ωB97X-D3(BJ) gives the homogeneous gas reaction Sn(CH3)4 + F → Sn(CH2)(CH3)3 + HF (abstraction by F) a Hirshfeld charge on the Sn in the first product of 0.51 e, a F-H distance (new bond in the second product) of 0.93 Å, a F-H Mayer bond order (new bond in the second product) of 0.97 and a Hirshfeld charge on the F in the second product of -0.22 e.
ωB97X-D3(BJ) predicts that the abstraction reaction SnCl4 + SiCl3 → SnCl3 + SiCl4 in the gas phase has a Hirshfeld charge on the Sn in the first product of 0.51 e, a Si-Cl distance (new bond in the second product) of 2.02 Å, a Si-Cl Mayer bond order (new bond in the second product) of 1.25 and a Hirshfeld charge on the Si in the second product of 0.34 e.